First-principles data

Task: estimate the DFT (r2SCAN) result for orthorhombic TiNbCu4 (space group No. 71).
Answer: plasma energy 4.5 eV, root mean square Fermi speed 0.50 ×10⁶ m/s, states of both spins at Fermi level 0.41 per eV per atom, electron phonon coupling lambda 0.34, transport electron phonon coupling 0.41 and phonon energy below which half of the transport coupling lies 20 meV

Q: What does HSE06+SOC give for p-type carriers in monoclinic Ag2SiS3 (space group No. 9)?
A: The Seebeck coefficient at 600 K (doping 1e+18 per cm³) is 773 μV/K, the Seebeck coefficient at 600 K (doping 1e+19 per cm³) is 575 μV/K, the Seebeck coefficient at 600 K (doping 1e+20 per cm³) is 377 μV/K and the Seebeck coefficient at 600 K (doping 1e+21 per cm³) is 179 μV/K.